DFT results

RPBE ΔSCF on r2SCAN+rVV10 geometries predicts that a surface Ni atom (bonded to 4 Si, and to C of the adsorbate; 0.3 Å above the adsorbate-free surface's top heavy atom) beside reacted Ni(CO)4 (split into C3NiO3 (on Ni and Si) and CO (on Ni)) on bare Pnma-NiSi(010) (shortest cell edge along b) (surface concentration Γ = 0.89 nm⁻²) (remark: its lab check passed, but had no case like this; the thin slab distorts; the surface is metastable, as it has a lower form; other products may be lower) has a Ni 2p3/2 binding energy shift relative to the substrate peak of -0.06 eV.